Computed values

a free-standing (001) film of 6 cation layers cut from monoclinic (P21/c) ZrO2, with 1 × (O replaced by 2 Cl) on each face per 27 Å² cell by r²SCAN+rVV10 (remark: not checked against measurements; the k-mesh can miss a band edge) => ionisation energy I (mean of top and bottom faces) 8.40 eV, mean of the top- and bottom-surface EAs 4.37 eV, theoretical bandgap (counting any surface states) 4.04 eV